DFT results

gaseous W(CO)5(NMe3)⁺, doublet, cation of: pentacarbonyl(trimethylamine)tungsten by ωB97X-D3(BJ) => shortest W-C distance (center to ligand) 2.061 Å, longest W-C distance (center to ligand) 2.097 Å, W-N distance 2.307 Å, smallest C-W-C angle 84 degrees, largest C-W-C angle 176 degrees, smallest C-W-N angle 91 degrees